Computed values

Formula, Space group, Case, Theory, Result
SrCaRu2O6, Pmc21, -, r2SCAN, G 82 GPa; Young's modulus (Y) 215 GPa
LiGe3SbTe5, "P1, triclinic", -, "the study of doping limits (r²SCAN, against HSE06's band edges)", p-type doping limit above the VBM 0.08 eV; n-type doping limit below the conduction band minimum 0.47 eV
Co4RuAl, C2/m, -, r2SCAN, maximum local magnetic moment 1.30 μB; Js 0.61 T
NiGaAlO4, Imma, -, r2SCAN, total magnetic moment per atom 0.00 Bohr magnetons per atom
LiTi4N5(001), "I4/m, tetragonal", slab: large, "BEEF-vdW, on RPBE's structures", adsorption energy ΔE_O calculated with the BEEF-vdW functional 0.29 eV
CaMg8Zn15S24, "P1, triclinic", -, r2SCAN, cell volume per atom 21.0 Å^3/atom
magnesium antimonide (Mg3Sb2), "Ia-3, cubic", -, DD-r²SCANH with spin-orbit coupling, offset of the lowest direct gap above the band gap computed with DD-r²SCANH 0.00 eV
CuNi2O4, "P-1, triclinic", -, r2SCAN, E_form -0.93 eV atom⁻¹
Ag24AuP7Te32, P1, -, r²SCAN+rVV10, calculated band gap 0.08 eV
Pt11GaS24, "R-3, rhombohedral", -, rev-vdW-DF2, mass density 7.63 g/cm³; energy relative to the most stable decomposition products 7 meV/atom; density of states at the Fermi level 0.16 per eV per atom
Cu2MgSnTe4(001), "I-42m, tetragonal", -, r²SCAN+rVV10, surface energy γ 0.41 J/m^2
ZrTi2N4, "Cmcm, orthorhombic", -, r2SCAN, bulk elastic modulus 259 GPa